cubic TiH2, at 9 GPa / PBE / min. optical phonon freq. at Γ (imag. as negative) 1198 cm^-1
Al4Se3S in P3m1, #156 / PET-OMAD-S+D3(BJ) (machine-learned potential) / min. optical phonon freq. at Γ (imag. as negative) 30.56 cm^-1
Sn2SbI in P-6m2 / PBEsol / min. optical phonon freq. at Γ (imag. as negative) 50.47 cm^-1
rutile MgF2 in P42/mnm, -1.5% uniaxial strain along [100] / WC / min. optical phonon freq. at Γ (imag. as negative) 57.04 cm^-1
BAlPSb in P3m1, #156 / MACE-MPA-0 (machine-learned potential) / min. optical phonon freq. at Γ (imag. as negative) 100.9 cm^-1
ZrCl4 in P2/c, #13, uniaxial [100] strain of -3%, laterally clamped / PBE+D3(BJ) / min. optical phonon freq. at Γ (imag. as negative) 50.35 cm^-1 / orientationally averaged electronic relative permittivity εr,∞ 3.488 / zero-frequency electronic refractive index (directional average) 1.867
Ge9Si in I-4m2, #119 / PBEsol / min. optical phonon freq. at Γ (imag. as negative) 61.06 cm^-1
ZnHgTe2 in R3m, #160, (0001)-plane biaxial strain: +2% / LDA+U / min. optical phonon freq. at Γ (imag. as negative) 27.70 cm^-1
SnWO5 in Pmc21, #26, uniaxially strained by +1% along [001] / r2SCAN / min. optical phonon freq. at Γ (imag. as negative) 38.57 cm^-1 / orientationally averaged electronic relative permittivity εr,∞ 3.557 / zero-frequency electronic refractive index (directional average) 1.886
TaAs in I41md, #109 / PET-OMat-S (machine-learned potential) / min. optical phonon freq. at Γ (imag. as negative) 121.9 cm^-1
Ruddlesden-Popper Sr2TiO4 in I4/mmm, #139, +1.5% biaxial strain in (100), no Poisson relaxation / r2SCAN (remark: doubtful) / min. optical phonon freq. at Γ (imag. as negative) 55.86 cm^-1
VTaC2 in P-6m2 / PBE / min. optical phonon freq. at Γ (imag. as negative) 246.7 cm^-1